Computed values

## anatase (TiO2), +3% biaxial strain in the (100) plane
Buckingham (force field) results
E(ε) − E(0): 22.38 meV per atom
average in-plane stress (σxx + σyy)/2 (tensile > 0): 9.753 GPa

## WMoO6 (Pmm2), +3% uniaxial strain along [100]
DFT-PBE results
remark: doubtful
E(ε) − E(0): 15.76 meV per atom

## ordered W0.5Mo0.5N (P63/mmc), +3% biaxial strain in the (0001) plane, other dimensions held
PET-MAD-S 1.6 (machine-learned potential) results
E(ε) − E(0): 37.19 meV per atom
average in-plane stress (σxx + σyy)/2 (tensile > 0): 18.54 GPa

## Co1 Ge2 Ni1 (Pmn21), +4.5% shear strain between [001] and [010]
PET-OMAD-S (machine-learned potential) results
E(ε) − E(0): 8.627 meV per atom
shearing stress (τ): 4.806 GPa

## Mg1 O1 S1 (R3m), -0.8% biaxial strain in the (0001) plane
CHGNet 0.3.0 (machine-learned potential) results
E(ε) − E(0): 0.481 meV per atom
average in-plane stress (σxx + σyy)/2 (tensile > 0): -0.695 GPa

## tetragonal Nb4N3, +3% biaxial strain in the (001) plane
MACE-MPA-0 (machine-learned potential) results
E(ε) − E(0): 37.29 meV per atom
average in-plane stress (σxx + σyy)/2 (tensile > 0): 15.15 GPa

## Co1 Cu1 Ga1 Sb1 (Pmc21), +2% biaxial strain in the (001) plane
SevenNet-l3i5 (machine-learned potential) results
E(ε) − E(0): 0.100 meV per atom
average in-plane stress (σxx + σyy)/2 (tensile > 0): -0.181 GPa

## Br1 In1 (Cmcm), -1% uniaxial strain along [100]
DFT (LDA) results
E(ε) − E(0): 0.201 meV per atom
uniaxial normal stress (compression negative): -0.161 GPa